DFT results

| Formula | Space group | Case | Method | Remark | Result |
|---|---|---|---|---|---|
| C | - | isolated sheet, two monolayers in the same orientation, carbon above carbon | revTPSS | doubtful | WF 4.2 eV |
| gallium antimonide GaSb | - | isolated sheet, two monolayers in the same orientation, antimony above antimony | rev-vdW-DF2 | - | near-Fermi-level density of states (DOS, window half-width ≈ 0.2 eV) 0.422 states/eV per atom; interlayer binding energy E_b of the two sheets 0.394 J m⁻² |
| cadmium zinc selenide Cd₂ZnSe₃ | P3m1 | - | revPBE+D3(BJ) | doubtful: it includes the strain energy of another functional's geometry | heat of formation -0.5 eV/atom |
| Ta2Mo2CN | P2/m | - | PET-MAD-S 1.6 (machine-learned potential) | - | isotropic shear modulus μ (Hill approximation) 82.65 GPa; modulus of elasticity (Hill average) 224.3 GPa; highest Γ-point phonon frequency of the simulation cell 668.0 cm-1; ν (Hill average) 0.357; isotropic aggregate V_P 5.469 km/s; polycrystalline shear wave velocity 2.577 km/s |
| Ge2SnSiO8 | P1 | 1 + 1 superlattice | DFT (PBE) | doubtful: it includes the strain energy of another functional's geometry | heat of formation -1.8 eV/atom |
| MgLa2O4 | I4/mmm | - | DFT (r2SCAN) | - | m_e* 0.56 m_0 |
| NbSb2 | C2/m | - | DFT-LDA | doubtful: it includes the strain energy of another functional's geometry | heat of formation -0.3 eV/atom |
| GeSb₂Te₄ | - | isolated sheet, two monolayers in the same orientation, tellurium above tellurium | rev-vdW-DF2 | doubtful | WF 4.4 eV |
| ordered Sn₀.₅Ge₀.₅Se₀.₅Te₀.₅ | Pm | - | rVV10 | - | computed band gap E_g 0.4 eV |
| NaAgIn2Se4 | I-4 | 1 + 1 superlattice | PBE0 | - | computed band gap E_g 2.3 eV |
| ordered In₀.₅Ga₀.₂₅Al₀.₂₅As | Cm | - | PBE0 | - | computed band gap E_g 1.6 eV |
| lanthanum scandium lutetium oxide LaScLu₂O₆ | P3m1 | 2/2 SL | DFT (PBE) | - | heat of formation -3.5 eV/atom |
| TiTaMo intermetallic | Imma | - | DFT (r2SCAN) | - | near-Fermi-level density of states (DOS, window half-width ≈ 0.4 eV) 0.732 states/eV per atom |
| InS | - | sheet, two layers, turned 180°, S over a hollow | vdW-DF-cx | - | ionization potential 6.0 eV |
| HfSTe | - | sheet, two layers, parallel, S over S | optB86b-vdW | doubtful | WF 4.8 eV |
| Cd2AsBr | - | sheet, two layers, parallel, Cd over Cd | PBE+D3(BJ) | doubtful | WF 4.5 eV |